When the reaction CNH* → CN* + H* on Ru(0001) is calculated with r²SCAN+rVV10//rev-vdW-DF2 (remark: the same calculation in rev-vdW-DF2 missed its lab check), the reaction barrier measured from the adsorbed reactant is 0.87 eV. When SiBr* + * → Br* + Si* on Mo(321), with * a surface site is calculated with rev-vdW-DF2 (remark: this method missed its lab check; the saddle is mainly another motion than the bond's breaking), the reaction barrier measured from the adsorbed reactant is 0.20 eV.